When a N vacancy in Sr3BN3 (P4/mmm) (site 1c at 0.5 0.5 0) is calculated with HSE06 (remark: further charges may be stable), the (2+/+) thermodynamic transition level above the valence band edge is 0.82 eV, the (2+/+) thermodynamic transition level below the conduction band edge is 0.51 eV and the (+/0) thermodynamic transition level below the conduction band edge is 0.01 eV.